Computed values

compound	symmetry	system	functional	remark	result
CaNiO2	P4/mmm	at 4 GPa	PBEsol+DMFT	-	largest persistent d-electron local moment in the paramagnet 1.655 Bohr magnetons; largest instantaneous d-shell magnetic moment 1.770 Bohr magnetons
Ti₃Pt₁₂Cu	P4/mmm, tetragonal	-	SevenNet-0 (machine-learned potential)	-	Voigt–Reuss–Hill shear modulus 52.25 GPa; Hill-averaged Young's modulus 145.6 GPa; elastic stiffness coefficient c11 282.1 GPa; elastic stiffness coefficient c12 200.0 GPa; elastic stiffness coefficient c13 200.0 GPa; elastic stiffness coefficient c33 281.4 GPa
CaAl₂P₂	P6₃/mmc, hexagonal	-	MACE-MPA-0 (machine-learned potential)	-	elastic stiffness coefficient c44 43.20 GPa; Voigt-Reuss-Hill Poisson ratio ν_VRH 0.237; speed of sound (longitudinal, polycrystalline) 7.319 km s⁻¹; S-wave velocity of the polycrystalline material 4.294 km s⁻¹; θD from elastic constants 510.4 K
Gd₃MgCd₁₂	P6̄m2, hexagonal	-	PET-OMat-S (machine-learned potential)	-	elastic stiffness coefficient c11 50.97 GPa; elastic stiffness coefficient c12 52.26 GPa; elastic stiffness coefficient c13 34.40 GPa; elastic stiffness coefficient c33 91.34 GPa; elastic stiffness coefficient c44 17.52 GPa
NaSrLaBr₆	P3, trigonal	-	PET-MAD-S 1.6 (machine-learned potential)	-	V/N 29.3 Å³ per atom
RuZrN₂	C2/m, monoclinic	-	DFT (LDA)	-	formation energy per atom -1.36 eV atom⁻¹
AgYF4	P4/mmm	-	DFT (LDA)	-	formation energy per atom -3.25 eV atom⁻¹
BAlPSb	I2₁2₁2₁, orthorhombic	-	PET-OMat-S (machine-learned potential)	-	formation energy per atom 0.05 eV atom⁻¹
Fe₃Cu	Cmcm, orthorhombic	-	DFT-PBEsol	-	mean density of states in a window of roughly ±0.4 eV centred on EF 0.964 states/eV per atom; spin polarization ratio near the Fermi energy -27.51 %; maximum local spin moment 2.466 Bohr magnetons; E_MCA (positive: easy axis, negative: easy plane) -0.007 meV atom⁻¹; magnetocrystalline anisotropy constant K (K > 0 for an easy axis) -0.104 MJ/m³; M_orb for the most magnetic atomic species 0.046 Bohr magnetons
Pb₄ZnS₄Se	R3m, rhombohedral	-	MACE-MPA-0 (machine-learned potential)	without LO-TO splitting	highest phonon wavenumber at q = 0 (without LO–TO splitting) 261 cm-1
plutonium diselenide	P4/nmm, tetragonal	(001) biaxial strain, ε = +1.5%	PBEsol+SOC	-	magnetic moment per atom 1.53 μB per atom
Sr₂ScTaO₆	P4/mmm, tetragonal	-	mBJ	doubtful	effective mass of electrons 0.56 m_e
RhCo6Al	P-6m2	-	hybrid DFT (HSE06)	doubtful: it includes the strain energy of another functional's geometry	formation energy per atom -0.13 eV atom⁻¹
GdZnAsO	P4/nmm, tetragonal	-	DFT (r2SCAN)	-	formation energy per atom -2.02 eV atom⁻¹
VHfS₂Se₂	C2/m, monoclinic	-	hybrid DFT (HSE06)	-	calculated E_gap 0.00 eV
CaGe₃Te₄	Pm, monoclinic	-	DFT (r2SCAN)	-	threshold energy for strong absorption (10 per micrometer) 1.055 eV; R at 589 nm 50.96 %; refractive index at 589 nm 4.208; k (589 nm) 2.683; refractive index at 193 nm 1.075; k (193 nm) 1.927
Sc₃BN₄	Imm2, orthorhombic	-	DFT (r2SCAN)	-	V/N 12.4 Å³ per atom
Hf₂GaN	R3m, rhombohedral	at the lattice parameters of Hf₂AlN	DFT (r2SCAN)	-	calculated E_gap 0.00 eV
Hg₃ZnSTe₃	R3m, rhombohedral	-	DFT-PBEsol	-	V/N 30.3 Å³ per atom
Ti₄SnSiC₂	P6̄m2, hexagonal	ε_[112̄0] = +1%, uniaxial	r2SCAN+D3(BJ)-ATM	-	mean density of states in a window of roughly ±0.2 eV centred on EF 0.390 states/eV per atom; strain energy per atom 1.064 meV atom⁻¹; longitudinal stress in uniaxial tension (+) or compression (−) 2.570 GPa
TaCu	Pm3̄m, cubic	-	DFT (LDA)	-	elastic stiffness coefficient c44 73.72 GPa; Voigt-Reuss-Hill Poisson ratio ν_VRH 0.423
NbPt2Ni	I4/mmm	on the lattice of HfPt2Ni	PET-OMat-S (machine-learned potential)	-	elastic stiffness coefficient c44 102.7 GPa; Voigt-Reuss-Hill Poisson ratio ν_VRH 0.316; speed of sound (longitudinal, polycrystalline) 4.567 km s⁻¹; S-wave velocity of the polycrystalline material 2.369 km s⁻¹; θD from elastic constants 317.3 K
Nb₂MoO₆	P3, trigonal	-	DFT-PBEsol	-	V/N 11.2 Å³ per atom
Sb7O5F11	C2	-	SevenNet-l3i5 (machine-learned potential)	-	formation energy per atom -2.02 eV atom⁻¹